Simulation summary

We ran HSE12s on rhombohedral CaPbF6 in #148 and found that its calculated lowest direct bandgap is 6.459 eV.

When CaMnSi2O6 in R-3 is calculated with DD-RSH-CAM, the maximum local spin moment is 4.587 μB.

When tetragonal Cs2K2Mg4Bi3Sb in #107 is calculated with PBEsol, the calculated lowest direct bandgap is 0.656 eV.

We ran PBEsol on tetragonal In2Al2P3As in #115 (remark: without LO-TO splitting) and found that its highest phonon wavenumber at q = 0 (without LO–TO splitting) is 412 cm-1.

We ran r2SCAN on cubic Pt7Au in #225 and found that its volume per atom is 15.5 Å³ per atom.

We ran LDA on trigonal MgLaNi2Sb2 in #164 and found that its heat of formation is -0.68 eV/atom.

When pyrite-type SnO2 in Pa-3 is calculated with PET-MAD-S 1.6 (machine-learned potential), the wavenumber of the lowest-lying optical phonon at the Brillouin zone centre (negative if imaginary) is 110.8 cm-1.

We ran WC on trigonal Li3Lu2ScTe6 in #162 and found that its volume per atom is 25.9 Å³ per atom.

When hexagonal TiNi2Ge in #194 (on the lattice of ZrNi2Ge) is calculated with r2SCAN, the average nearest-neighbor distance ⟨d_NN⟩ is 2.493 Å and the mean distance d_avg of the 8 nearest atoms from the Ti site is 2.688 Å.

We ran PBEsol on monoclinic Li2LaYTe4 in #10 and found that its K_0 is 35 GPa.

When hexagonal Zr4GaC2P in #187 is calculated with r2SCAN, the heat of formation is -1.06 eV/atom.

When trigonal RbCu3Se2 in #164 is calculated with PET-OMAD-S (machine-learned potential) (remark: without LO-TO splitting), the highest phonon wavenumber at q = 0 (without LO–TO splitting) is 339 cm-1.